{"compound": "SiO2(101) (α-cristobalite, 4.9 single SiOH/nm²)", "system": "MoO2Cl2 adsorbed on a full inhibitor layer of (dimethylamino)trimethylsilane (bound by SiMe3(NMe2) + H* → SiC3H9* + C2H7N; 2.5 per nm²), less one molecule per cell,, supercell area 1.63 nm², p_gas = 10 Pa", "method": "transition-state theory on ωB97M-V//r2SCAN+rVV10", "remark": "not checked against measurements; with estimated vibrations", "log10 of the equilibrium site occupancy (fraction of sites) by the intact molecule at 400 °C, neglecting reactions": -8.5}
{"compound": "bare W(110)", "system": "tetrakis(dimethylamido)hafnium adsorbed on a full inhibitor layer of trimethylamine (bound by NMe3 → C3H8N* + ½ H2; 3.4 per nm²), less one molecule per cell,, 1.48 nm² cell, gas at 10 Pa", "method": "transition-state theory on r2SCAN+rVV10", "remark": "not checked against measurements; with estimated vibrations", "log10 of the equilibrium site occupancy (fraction of sites) by the intact molecule at 250 °C, neglecting reactions": -7.4}
{"compound": "a-Al2O3 with an OH site density of 7.2 sites/nm²", "system": "SiH2Cl2 adsorbed, supercell area 1.11 nm², p_gas = 10 Pa", "method": "transition-state theory on r2SCAN+rVV10", "remark": "not checked against measurements; includes a surface proton's move; one patch of a glass that a learned potential made; the slab has a lower form", "log10 of the equilibrium site occupancy (fraction of sites) by the intact molecule at 250 °C, neglecting reactions": -3.8}
{"compound": "amorphous Si3N4 surface with 4.3 NH2 nm⁻² and 4.3 NH nm⁻²", "system": "GeH4 adsorbed, supercell area 1.16 nm², p_gas = 10 Pa", "method": "transition-state theory on optB88-vdW//r2SCAN+rVV10", "remark": "not checked against measurements; one patch of a glass that a learned potential made; the slab has a lower form", "log10 of the equilibrium site occupancy (fraction of sites) by the intact molecule at 250 °C, neglecting reactions": -7.4}